At the r2SCAN+U level, Ba3Zr2MoO9 (space group C2/m, monoclinic) shows an rms vibrational amplitude of Mo in the a direction at 298 K of 0.051 Å, a root-mean-square displacement of molybdenum atoms along b at 298 K of 0.052 Å, a u_rms,∥c(Mo, 298 K) of 0.052 Å, an rms vibrational amplitude of O in the a direction at 298 K of 0.090 Å, a root-mean-square displacement of oxygen atoms along b at 298 K of 0.091 Å and a u_rms,∥c(O, 298 K) of 0.091 Å.
According to r2SCAN meta-GGA, K2(OH)Br (space group P21/m) has an rms vibrational amplitude of K in the a direction at 298 K of 0.171 Å, a root-mean-square displacement of potassium atoms along b at 298 K of 0.148 Å, a u_rms,∥c(K, 298 K) of 0.149 Å, an rms vibrational amplitude of O in the a direction at 298 K of 0.160 Å, a root-mean-square displacement of oxygen atoms along b at 298 K of 0.142 Å and a u_rms,∥c(O, 298 K) of 0.162 Å.
According to r2SCAN+rVV10, AgIn4AlSe8 (space group P-42m, tetragonal) has a u_rms,∥c(Se, 298 K) of 0.118 Å and a u_rms of Se perpendicular to c at 298 K of 0.127 Å.
At the r2SCAN+U level, AgNiFeF6 (space group P-31c) shows a u_rms,∥c(Ag, 298 K) of 0.112 Å, a u_rms of Ag perpendicular to c at 298 K of 0.130 Å, a u_rms,∥c(Ni, 298 K) of 0.129 Å, a u_rms of Ni perpendicular to c at 298 K of 0.096 Å, a u_rms,∥c(Fe, 298 K) of 0.128 Å and a u_rms of Fe perpendicular to c at 298 K of 0.095 Å.
According to r2SCAN+U, BiNi2InO6 (space group R3, rhombohedral) has a u_rms,∥c(Bi, 298 K) of 0.060 Å, a u_rms of Bi perpendicular to c at 298 K of 0.056 Å, a u_rms,∥c(Ni, 298 K) of 0.069 Å, a u_rms of Ni perpendicular to c at 298 K of 0.064 Å, a u_rms,∥c(In, 298 K) of 0.069 Å and a u_rms of In perpendicular to c at 298 K of 0.062 Å.
At the r2SCAN meta-GGA level, RbSbBrF3 (space group P-1, triclinic) shows an rms vibrational amplitude of Br in the a direction at 298 K of 0.198 Å, a root-mean-square displacement of bromine atoms along b at 298 K of 0.162 Å, a u_rms,∥c(Br, 298 K) of 0.167 Å, an rms vibrational amplitude of F in the a direction at 298 K of 0.158 Å, a root-mean-square displacement of fluorine atoms along b at 298 K of 0.186 Å and a u_rms,∥c(F, 298 K) of 0.178 Å.
According to r2SCAN+U, CuZnCoF6 (space group C2/c) has an rms vibrational amplitude of Co in the a direction at 298 K of 0.080 Å, a root-mean-square displacement of cobalt atoms along b at 298 K of 0.081 Å, a u_rms,∥c(Co, 298 K) of 0.103 Å, an rms vibrational amplitude of F in the a direction at 298 K of 0.101 Å, a root-mean-square displacement of fluorine atoms along b at 298 K of 0.104 Å and a u_rms,∥c(F, 298 K) of 0.108 Å.
At the r2SCAN+U level, CaMn(SeO4)2 (space group I-4m2, tetragonal) shows a u_rms,∥c(O, 298 K) of 0.104 Å and a u_rms of O perpendicular to c at 298 K of 0.128 Å.